formula	space group	system	functional	remark	ionization energy [eV]	experiment
Rb₂Se₃	Cmc2₁	(110) face, 6.2 Å film	PBEsol	-	4.0	-
Cd₂STe	P3m1	(112̄0) face, 8.6 Å film	PBEsol	-	5.6	-
MgF₂	-	slab model of the (100) surface, about 9 Å thick	LDA	-	9.8	-
MgBe₃O₄	Cm	(010) face, 4.3 Å film	HSE06@PBE	-	7.1	-
α-Ga₂O₃	R3̄c	(0001) face, 9.0 Å film	HSE06@PBE	-	8.0	-
wurtzite ZnS	P6₃mc	(112̄0) face, 5.8 Å film	HSE06@PBE	-	7.0	ZnS (phase not stated): ionisation energy = 7.5 eV
PbGeSSe	Pmn21	(100) surface, 8.0 Å film	HSE06	-	5.0	-
m-LaNbO₄	-	(010) face, 11.4 Å film	PBE	-	6.6	-
MgGeN₂	R3m	(112̄0) face, 9.6 Å film	r²SCAN+D3(BJ)	-	5.0	-
rock-salt KF	-	(001) face, 16.0 Å film	PBEsol	-	6.1	KF (Fm-3m): ionisation energy = 10.44 eV (photoelectric threshold)
monoclinic HfO₂	P2₁/c	(010) face, 10.3 Å film	WC	-	3.6	-
CdHgSeTe	R3m	(112̄0) face, 4.5 Å film	r2SCAN	-	5.5	-
WSeS	-	sheet	HSE06@PBE	doubtful	5.6	-
Sc4AlN5	Immm	(010) surface, 6.6 Å film	r2SCAN	-	3.8	-
CdZn2Te3	P3m1	(11-20) surface, 6.5 Å film	PBE0@PBE	-	6.1	-
SnGe₃Te₄	Cm	(010) face, 4.2 Å film	MS2	-	4.4	-